| crystal | symmetry | case | method | remark | result |
|---|---|---|---|---|---|
| tetragonal NbSi2C3 | I-4m2, tetragonal | neutral Cu interstitial defect (Cu_i), 30-atom supercell | DFT (PBEsol) | - | electronic density of states near the Fermi level (within about 0.4 eV) 0.382 states/eV per atom |
| monoclinic HfTaSn2S8 | P2/m, monoclinic | - | PBE+D3(BJ) | - | electronic density of states near the Fermi level (within about 0.4 eV) 0.181 states/eV per atom |
| orthorhombic Si4CGe3 | Amm2, orthorhombic | - | DFT (PBEsol) | - | electronic density of states near the Fermi level (within about 0.4 eV) 0.146 states/eV per atom |
| Nb4AsP3 | C2 | - | DFT (PBEsol) | - | electronic density of states near the Fermi level (within about 0.4 eV) 0.271 states/eV per atom |
| trigonal WMoN2 | P3m1, trigonal | - | DFT (PBE) | - | electronic density of states near the Fermi level (within about 0.4 eV) 0.386 states/eV per atom |
| orthorhombic TiW2TaSi4 | Pmm2, orthorhombic | - | r2SCAN meta-GGA | - | electronic density of states near the Fermi level (within about 0.4 eV) 0.439 states/eV per atom |
| orthorhombic CuSeS | Pmn2_1, orthorhombic | - | DFT (PBE) | - | electronic density of states near the Fermi level (within about 0.4 eV) 0.466 states/eV per atom; energy of mixing ΔE_mix (reference states: CuS2 and CuSe2, both in space group Pnnm) 16.64 meV atom⁻¹ |
| trigonal Ag2CdTiO4 | P-3m1, trigonal | Ta replacing Ti (Ta_Ti), 1/4 substitution | DFT (PBE) | doubtful | electronic density of states near the Fermi level (within about 0.4 eV) 0.704 states/eV per atom |